Calculated properties

an O vacancy with added NH near the interface of amorphous Al2O3 on β-Ga2O3(-201) (1.1 Å into the amorphous Al2O3 from interface 1) was studied in TASK (remark: one site in one model; one charge is only metastable; the passivant doesn't stay bonded at the defect; includes a wider rearrangement of the stack; the same calculation in HSE06 missed its lab check), where its charge transition level (CTL) +4/+3 with the β-Ga$_{2}$O$_{3}$ VBM set to zero equals -0.47 eV.
Within HISS, interstitial H near the amorphous SiO$_{2}$/β-Ga$_{2}$O$_{3}$($\bar{2}$01) interface (5.2 Å into the β-Ga2O3 from interface 1, bonded to 1 O at charge +1, bonded to 1 Ga at charge -1) (remark: one site in one model; one charge is only metastable; the H stays a proton, with its electrons on the stack's own atoms; its depth differs with its charge; the same calculation in HSE06 missed its lab check) is found to have a charge transition level (CTL) +1/0 with the β-Ga$_{2}$O$_{3}$ VBM set to zero of 5.89 eV.